DFT results

Compound, Space group, System, Functional, Remark, Result, measured
La3 S1 Te2, No. 164, under 2 GPa pressure, r2SCAN+SOC, -, D(E) averaged from about 0.2 eV below to about 0.2 eV above E_F 0.647 states/eV per atom, -
In2 Zn1 Zr1, No. 123, -, DFT-PBEsol, -, C13 63.53 GPa; C33 168.2 GPa; C44 59.24 GPa; ν (Hill average) 0.256; longitudinal sound speed in the polycrystalline material 4.561 km s⁻¹; polycrystalline shear wave velocity 2.612 km s⁻¹, -
Be1 Se1, No. 129, -, r2SCANh, -, theoretical direct band gap 3.707 eV, "Be1 Se1 (zincblende, F-43m): smallest direct gap = 5.5 eV (direct gap at zone centre)"
Cu4 Pd1 Sb1, No. 216, under 4 GPa pressure, DFT-HSE06, without LO-TO splitting, highest optical phonon frequency at Γ 332 cm⁻¹, -
TaAu2, I4/mmm, -, PET-OMAD-S (machine-learned potential), -, enthalpy of formation -0.08 eV/atom, -
Hf4Si3Ge, Pm, -, WC, doubtful: it includes the strain energy of another functional's geometry, mixing enthalpy with respect to Pnma HfSi and Pnma HfGe 7.876 meV/atom, -
Ca1 Li2 O1 Te1, No. 123, -, DFT-PBEsol, -, enthalpy of formation -1.76 eV/atom, -
Co1 Fe1 Pt1, No. 44, -, PET-OMat-S (machine-learned potential), -, lowest zone-center optical phonon frequency (negative if imaginary) 159.5 cm⁻¹, -
Cd2 Mg1 S5 Zn2, No. 44, -, optB88-vdW, -, theoretical direct band gap 1.681 eV, -
Al4 As1 Bi2 Sb1, No. 10, under 0.5 GPa pressure, DFT-PBEsol, -, maximum distance from Al to its first-shell neighbors 3.038 Å; ΔV/V_0 -0.758 %, -
Ba1 Cu1 O2 Se1 Sr1, No. 139, "ε_biax = +1.5% in the (001) plane, all other strains zero", DFT-r2SCAN, without LO-TO splitting, highest optical phonon frequency at Γ 430 cm⁻¹, -
O2 S1, No. 41, under 2 GPa pressure, HSE06+D3, -, lowest zone-center optical phonon frequency (negative if imaginary) 69.05 cm⁻¹, -
Ga1 H5 K2, No. 123, -, SevenNet-0 (machine-learned potential), -, C44 13.71 GPa; ν (Hill average) 0.231; longitudinal sound speed in the polycrystalline material 4.217 km s⁻¹; polycrystalline shear wave velocity 2.495 km s⁻¹; Debye temperature from elastic constants 328.4 K, -
Al1 Cu2 In1 Se3 Te1, No. 1, -, DFT-HSE06, -, theoretical direct band gap 1.440 eV, -
Eu1 In1 Zn3, No. 107, -, HSEsol, -, magnetic moment 1.44 Bohr magnetons per atom, -
YNiAg, Cmcm, -, PET-OMat-S (machine-learned potential), -, atomic volume 19.0 Å^3/atom, -
F6 Si1 Sr1, No. 148, -, RPA@r2SCAN, -, enthalpy of formation -3.72 eV/atom, -
CaMgS2O8, P-3m1, -, DFT-PBEsol, -, bulk modulus K 80 GPa, -
Se6 Sn1 Ti2, No. 148, -, rVV10, -, enthalpy of formation -0.76 eV/atom, -
ScAlPAs, R3m, -, r2SCAN+D3(BJ)-ATM, -, atomic volume 24.2 Å^3/atom, -
NaMgAsO4, I-4, -, WC, -, theoretical direct band gap 3.921 eV, -
Cd1 Hf5, No. 123, "+2% uniaxial deformation along [100], cell otherwise fixed", TM, -, theoretical E_g 0.00 eV, -
Cd1 Cu2 S2 Se2 Sn1, No. 42, -, DFT-r2SCAN, -, a-axis length 8.071 Å; cell parameter along the b axis 8.078 Å; c-axis length 11.20 Å; mass density 5.280 g/cc; mean nearest-neighbor separation 2.387 Å, -
Cu1 Sn1 Sr1, No. 194, -, HSE03, -, theoretical E_g 0.00 eV, -